Computed values

With DFT (PBEsol), we obtain for Sr2NbTiO6 (space group P4/mmm) a ΔE_f of -3.1 eV atom⁻¹.
With PBE+U, we obtain for tetragonal GdNi2Si3 (space group I4/mmm) a ΔE_f of -0.7 eV atom⁻¹.
Calculations on monoclinic ScGaAl2O6 (space group Cm) with DFT (PBEsol) yield a ΔE_f of -2.9 eV atom⁻¹.
Calculations on trigonal SnPb2SeTe2 (space group P-3m1) with TPSS (remark: doubtful: it includes the strain energy of another functional's geometry) yield a ΔE_f of -0.4 eV atom⁻¹.